Formula	Space group	Method	ρ$_{calc}$ [g/cm^3]	Energy relative to competing phases [meV per atom]	E$_{coh}$ [eV atom⁻¹]
Cu$_2$MnO$_4$	P2$_1$/c	DFT (r2SCAN)	6.09	43	4.45